First-principles data

Within SCAN, SnTe2 [P63mc] is found to have a density of states N(E) averaged over approximately E_F ± 0.2 eV of 0.397 states/eV per atom.